| formula | symmetry | method | remark | energy of mixing from In4GaSb5 and In4GaAs5 in the Imm2 structure [meV/atom] |
|---|---|---|---|---|
| In4GaSbAs4 | Imm2 | r²SCAN+D3(BJ) | doubtful: it includes the strain energy of another functional's geometry | 1.594 |
| In4GaSb3As2 | Cm | rSCAN | doubtful: it includes the strain energy of another functional's geometry | 12.32 |